First-principles data

We ran r2SCAN+rVV10 on the (111) surface plane of Mg2Cd5Sb2Te4 (space group No. 15) (remark: may be polar) and found that its surface energy γ is 0.47 J/m^2.

We ran r2SCAN+U on Ag2W2O7 (space group No. 227) and found that its rigidity modulus is 109 GPa and its Young's modulus of elasticity is 274 GPa.

When Ru2NbIn (space group Fm-3m) is calculated with DFT (r2SCAN), the rigidity modulus is 111 GPa and the Young's modulus of elasticity is 288 GPa.

We ran DFT (r2SCAN) on SnO2 (space group No. 227) and found that its net magnetic moment μ is 0.00 Bohr magnetons per atom.

When Mn5Ga (space group No. 65) is calculated with DFT (r2SCAN), the largest local moment is 3.84 μB, the saturation magnetization is 0.00 T, the unsigned degree of spin polarisation at E_F is 0.00 % and the energy change from FM to the most stable non-FM ordering is -144 meV per magnetic atom.

We ran DFT (r2SCAN) on Ni2GaSi3 (space group No. 132) and found that its volumetric mass density is 5.66 g/cc, its formation energy ΔE_cp relative to the most competing phases is -23 meV/atom, its crystal binding energy relative to isolated atoms is 4.73 eV/atom and its density of states at the Fermi level is 0.17 per eV per atom.

When Al7RuSi16O42(O2)3 (space group No. 1) is calculated with r2SCAN+rVV10, the rigidity modulus is 39 GPa and the Young's modulus of elasticity is 96 GPa.

When Al13AsP10Se3 (space group No. 143) is calculated with r2SCAN+rVV10, the volume is 21.4 Å^3/atom.